Fr2RbYBr6 in Fm-3m; r²SCAN+rVV10; electron occupation of the 4p subshell per rubidium atom 6.0; occupied Rb 4p band center relative to the valence band maximum -8.70 eV; electron occupation of the 4d subshell per yttrium atom 1.7; electron occupation of the 4p subshell per bromine atom 5.6; occupied Br 4p band center relative to the valence band maximum -0.90 eV
KAcSeS in R3m; r²SCAN+rVV10; electron occupation of the 3p subshell per potassium atom 6.0; occupied K 3p band center relative to the valence band maximum -12.56 eV; electron occupation of the 6d subshell per actinium atom 1.8; electron occupation of the 5f subshell per actinium atom 0.5; occupied Ac 5f band center relative to the valence band maximum -1.60 eV; electron occupation of the 4p subshell per selenium atom 4.8
Zn5GaAl2 in Immm; r²SCAN; electron occupation of the 3d subshell per zinc atom 10; centre of gravity of the occupied Zn 3d states with respect to the Fermi energy -7.89 eV; electron occupation of the 4s subshell per gallium atom 1.3; centre of gravity of the occupied Ga 4s states with respect to the Fermi energy -5.55 eV; electron occupation of the 4p subshell per gallium atom 2.3; centre of gravity of the occupied Ga 4p states with respect to the Fermi energy -4.41 eV
Ba3Fe2SnO9 in P-3m1; r²SCAN+U; electron occupation of the 5p subshell per tin atom 0.9; centre of gravity of the occupied Sn 5p states with respect to the Fermi energy -4.06 eV; electron occupation of the 2p subshell per oxygen atom 5.2; centre of gravity of the occupied O 2p states with respect to the Fermi energy -1.92 eV
Ca3BiO3Cl3 in Pnma; r²SCAN; electron occupation of the 3p subshell per chlorine atom 5.7; occupied Cl 3p band center relative to the valence band maximum -1.88 eV
HfPdZnIn in F-43m; r²SCAN; electron occupation of the 5s subshell per indium atom 1.1; centre of gravity of the occupied In 5s states with respect to the Fermi energy -7.16 eV; electron occupation of the 5p subshell per indium atom 2.8; centre of gravity of the occupied In 5p states with respect to the Fermi energy -3.76 eV
Pr3Cu4Sn4 in Immm; r²SCAN; electron occupation of the 5d subshell per praseodymium atom 2.3; centre of gravity of the occupied Pr 5d states with respect to the Fermi energy -2.15 eV; electron occupation of the 3d subshell per copper atom 9.7; centre of gravity of the occupied Cu 3d states with respect to the Fermi energy -2.87 eV; electron occupation of the 5s subshell per tin atom 1.4; centre of gravity of the occupied Sn 5s states with respect to the Fermi energy -7.56 eV
HfPt12In3 in P4/mmm; r²SCAN; electron occupation of the 5p subshell per indium atom 2.1; centre of gravity of the occupied In 5p states with respect to the Fermi energy -4.70 eV
YCuOS in Pmmn; r²SCAN; electron occupation of the 3p subshell per sulfur atom 5.0; occupied S 3p band center relative to the valence band maximum -4.16 eV
Sr3Rh4Zn2 in C2/m; r²SCAN; electron occupation of the 4d subshell per rhodium atom 8.7; centre of gravity of the occupied Rh 4d states with respect to the Fermi energy -1.99 eV; electron occupation of the 3d subshell per zinc atom 10; centre of gravity of the occupied Zn 3d states with respect to the Fermi energy -7.08 eV
Cs2U2S5 in Cmce; r²SCAN+rVV10; electron occupation of the 5p subshell per cesium atom 6.0; occupied Cs 5p band center relative to the valence band maximum -8.82 eV; electron occupation of the 6d subshell per uranium atom 2.3; electron occupation of the 5f subshell per uranium atom 2.8; occupied U 5f band center relative to the valence band maximum -0.76 eV; electron occupation of the 3p subshell per sulfur atom 4.6
Sn6Te5S in C2/m; r²SCAN+rVV10; electron occupation of the 5s subshell per tin atom 1.9; centre of gravity of the occupied Sn 5s states with respect to the Fermi energy -6.70 eV; electron occupation of the 5p subshell per tin atom 1.9; electron occupation of the 5s subshell per tellurium atom 1.8; centre of gravity of the occupied Te 5s states with respect to the Fermi energy -11.90 eV; electron occupation of the 5p subshell per tellurium atom 4.3
Ca2Ag15In2 in R-3m; r²SCAN; electron occupation of the 4d subshell per silver atom 9.9; centre of gravity of the occupied Ag 4d states with respect to the Fermi energy -4.85 eV; electron occupation of the 5s subshell per indium atom 1.5; centre of gravity of the occupied In 5s states with respect to the Fermi energy -5.39 eV; electron occupation of the 5p subshell per indium atom 2.5; centre of gravity of the occupied In 5p states with respect to the Fermi energy -3.04 eV
YbCu2Si2 in I4/mmm; r²SCAN; electron occupation of the 5d subshell per ytterbium atom 2.2; centre of gravity of the occupied Yb 5d states with respect to the Fermi energy -4.03 eV; electron occupation of the 4f subshell per ytterbium atom 13.6; centre of gravity of the occupied Yb 4f states with respect to the Fermi energy -0.34 eV; electron occupation of the 3d subshell per copper atom 9.7; centre of gravity of the occupied Cu 3d states with respect to the Fermi energy -3.76 eV
Hf4C2O in C2/m; r²SCAN; electron occupation of the 5d subshell per hafnium atom 2.8; centre of gravity of the occupied Hf 5d states with respect to the Fermi energy -3.16 eV; electron occupation of the 2p subshell per carbon atom 3.3; centre of gravity of the occupied C 2p states with respect to the Fermi energy -3.75 eV; electron occupation of the 2p subshell per oxygen atom 4.8; centre of gravity of the occupied O 2p states with respect to the Fermi energy -6.98 eV
ThRuHg in Cmcm; r²SCAN; electron occupation of the 5d subshell per mercury atom 9.9; centre of gravity of the occupied Hg 5d states with respect to the Fermi energy -7.54 eV
LaMg5Ni2 in Immm; r²SCAN; electron occupation of the 5d subshell per lanthanum atom 2.6; centre of gravity of the occupied La 5d states with respect to the Fermi energy -1.72 eV; electron occupation of the 4f subshell per lanthanum atom 0.2; centre of gravity of the occupied La 4f states with respect to the Fermi energy -1.15 eV; electron occupation of the 3d subshell per nickel atom 9.1; centre of gravity of the occupied Ni 3d states with respect to the Fermi energy -1.59 eV
BaCuPuO5 in C2/c; r²SCAN+U; electron occupation of the 5f subshell per plutonium atom 4.7; occupied Pu 5f band center relative to the valence band maximum -2.13 eV; electron occupation of the 2p subshell per oxygen atom 4.8; occupied O 2p band center relative to the valence band maximum -2.84 eV
Y2Pt3InGa4 in P-4m2; r²SCAN; electron occupation of the 4d subshell per yttrium atom 1.9; centre of gravity of the occupied Y 4d states with respect to the Fermi energy -2.48 eV; electron occupation of the 5d subshell per platinum atom 9.0; centre of gravity of the occupied Pt 5d states with respect to the Fermi energy -3.67 eV; electron occupation of the 5s subshell per indium atom 0.9; centre of gravity of the occupied In 5s states with respect to the Fermi energy -6.82 eV
Ba2ErNbO6 in Fm-3m; r²SCAN; electron occupation of the 2p subshell per oxygen atom 5.1; occupied O 2p band center relative to the valence band maximum -1.68 eV
Sc2(SeO3)(SeO4)(TeO3) in P2_1/c; r²SCAN; electron occupation of the 3d subshell per scandium atom 1.1; occupied Sc 3d band center relative to the valence band maximum -3.02 eV; electron occupation of the 5s subshell per tellurium atom 1.3; occupied Te 5s band center relative to the valence band maximum -7.28 eV; electron occupation of the 5p subshell per tellurium atom 1.9; occupied Te 5p band center relative to the valence band maximum -3.56 eV
ScZr2 in Cmcm; r²SCAN; electron occupation of the 3d subshell per scandium atom 1.8; centre of gravity of the occupied Sc 3d states with respect to the Fermi energy -1.10 eV; electron occupation of the 4d subshell per zirconium atom 3.1; centre of gravity of the occupied Zr 4d states with respect to the Fermi energy -1.21 eV
PdSn6Bi2 in P-62m; r²SCAN+rVV10; electron occupation of the 6s subshell per bismuth atom 1.9; centre of gravity of the occupied Bi 6s states with respect to the Fermi energy -10.86 eV; electron occupation of the 6p subshell per bismuth atom 3.0; centre of gravity of the occupied Bi 6p states with respect to the Fermi energy -3.14 eV
CoNbTe5 in Cmcm; r²SCAN+rVV10; electron occupation of the 5p subshell per tellurium atom 4.1; centre of gravity of the occupied Te 5p states with respect to the Fermi energy -2.99 eV
KFeTi2O6 in C2/c; r²SCAN+U; electron occupation of the 3p subshell per potassium atom 6.0; occupied K 3p band center relative to the valence band maximum -11.04 eV; electron occupation of the 3d subshell per iron atom 5.7; occupied Fe 3d band center relative to the valence band maximum -4.80 eV; electron occupation of the 3d subshell per titanium atom 2.0; occupied Ti 3d band center relative to the valence band maximum -2.74 eV
TlAg2ICl6 in P1; r²SCAN+rVV10; electron occupation of the 6s subshell per thallium atom 1.1; occupied Tl 6s band center relative to the valence band maximum -6.72 eV; electron occupation of the 6p subshell per thallium atom 1.3; electron occupation of the 4d subshell per silver atom 9.9; occupied Ag 4d band center relative to the valence band maximum -1.93 eV; electron occupation of the 5p subshell per iodine atom 4.7
Li4RhZrO6 in C2; r²SCAN; electron occupation of the 4d subshell per rhodium atom 7.0; occupied Rh 4d band center relative to the valence band maximum -3.41 eV; electron occupation of the 4d subshell per zirconium atom 1.9; occupied Zr 4d band center relative to the valence band maximum -4.12 eV; electron occupation of the 2p subshell per oxygen atom 5.0; occupied O 2p band center relative to the valence band maximum -3.12 eV
TiVO4 in Cm; r²SCAN+U; electron occupation of the 3d subshell per titanium atom 1.9; occupied Ti 3d band center relative to the valence band maximum -4.71 eV; electron occupation of the 3d subshell per vanadium atom 2.9; occupied V 3d band center relative to the valence band maximum -3.81 eV; electron occupation of the 2p subshell per oxygen atom 4.9; occupied O 2p band center relative to the valence band maximum -3.98 eV
TlV2Cl8 in C2/m; r²SCAN+U+rVV10; electron occupation of the 6s subshell per thallium atom 2.0; centre of gravity of the occupied Tl 6s states with respect to the Fermi energy -4.07 eV; electron occupation of the 6p subshell per thallium atom 0.7; electron occupation of the 3d subshell per vanadium atom 3.4; centre of gravity of the occupied V 3d states with respect to the Fermi energy -2.86 eV; electron occupation of the 3p subshell per chlorine atom 5.4
HfV6P4 in P-6m2; r²SCAN; electron occupation of the 5d subshell per hafnium atom 3.2; centre of gravity of the occupied Hf 5d states with respect to the Fermi energy -3.28 eV; electron occupation of the 3d subshell per vanadium atom 4.1; centre of gravity of the occupied V 3d states with respect to the Fermi energy -2.15 eV; electron occupation of the 3p subshell per phosphorus atom 3.7; centre of gravity of the occupied P 3p states with respect to the Fermi energy -4.83 eV
BaAu2O4 in I41/a; r²SCAN; electron occupation of the 5p subshell per barium atom 5.9; occupied Ba 5p band center relative to the valence band maximum -10.80 eV; electron occupation of the 5d subshell per gold atom 8.8; occupied Au 5d band center relative to the valence band maximum -3.97 eV; electron occupation of the 2p subshell per oxygen atom 5.0; occupied O 2p band center relative to the valence band maximum -2.91 eV
La2Au7Al3 in P2/m; r²SCAN; electron occupation of the 5d subshell per lanthanum atom 2.2; centre of gravity of the occupied La 5d states with respect to the Fermi energy -2.73 eV; electron occupation of the 4f subshell per lanthanum atom 0.2; centre of gravity of the occupied La 4f states with respect to the Fermi energy -2.43 eV; electron occupation of the 5d subshell per gold atom 9.6; centre of gravity of the occupied Au 5d states with respect to the Fermi energy -5.08 eV